Calculated properties

InTi₃N₂ (P6₃/mmc), at 16 GPa | BEEF-vdW | density of states within about 0.4 eV of the Fermi level 0.495 states/eV per atom
Np₂Se₅ (P4₂/nmc) | rVV10 | density of states within about 0.4 eV of the Fermi level 1.209 states/eV per atom | spin polarisation near the Fermi level 87.79 %
In₅AgAuPd₅ (Cm), +0.5% biaxial strain in the (100) plane | PBEsol | density of states within about 0.4 eV of the Fermi level 0.386 states/eV per atom | energy relative to the unstrained cell 0.515 meV/atom | mean in-plane stress, positive in tension 0.925 GPa
Hg₃Sn₃Se₂Te₄ (C2/m), C2/m order with 33% unlike pairs | r2SCAN | density of states within about 0.4 eV of the Fermi level 0.400 states/eV per atom | energy relative to the Cm order 6.359 meV/atom
Rh₁₃Cr₃ (Amm2), at 8 GPa | r2SCAN | density of states within about 0.4 eV of the Fermi level 1.056 states/eV per atom | spin polarisation near the Fermi level 13.76 %
Ga₂NbZr₃C₂ (P-3m1) | OFR2 | density of states within about 0.4 eV of the Fermi level 0.366 states/eV per atom
Al₂CoRh (P4/mmm), P4/mmm order with 33% unlike pairs | PBEsol | density of states within about 0.4 eV of the Fermi level 0.364 states/eV per atom | spin polarisation near the Fermi level 10.78 % | largest spin moment on one atom 0.242 μB | energy relative to the Fm-3m order -16.69 meV/atom
Fe₅PdB₂ (Immm), no spin | TASK | density of states within about 0.4 eV of the Fermi level 1.331 states/eV per atom
PtSn₂NbTe₇Se (Pm), -0.75% uniaxial strain along [001] | MS1 | density of states within about 0.4 eV of the Fermi level 0.513 states/eV per atom
Ni₄Ru₂WNbSi₁₀ (C2), at 1.5 GPa | r2SCAN | density of states within about 0.4 eV of the Fermi level 0.245 states/eV per atom
Sc₄CSeS₂ (Imma), Imma order with 46% unlike pairs | r2SCAN | density of states within about 0.4 eV of the Fermi level 0.322 states/eV per atom | energy relative to the Cmmm order 61.26 meV/atom
AlIrO₄ (Cmmm) | AM05 | density of states within about 0.4 eV of the Fermi level 0.467 states/eV per atom
PbSnPd₆Zn₄ (C2/m) | SOGGA11 | density of states within about 0.4 eV of the Fermi level 0.386 states/eV per atom
SnC₁₂Si (R3m) | LDA | density of states within about 0.4 eV of the Fermi level 0.101 states/eV per atom
ReNbTa₂Se₈ (Pmm2) | rev-vdW-DF2 | density of states within about 0.4 eV of the Fermi level 0.417 states/eV per atom
PbSnSi₄CGe₅ (R3), +2.4% biaxial strain in the (0001) plane, other dimensions held | r2SCAN | density of states within about 0.4 eV of the Fermi level 0.119 states/eV per atom | energy relative to the unstrained cell 12.77 meV/atom | mean in-plane stress, positive in tension 3.952 GPa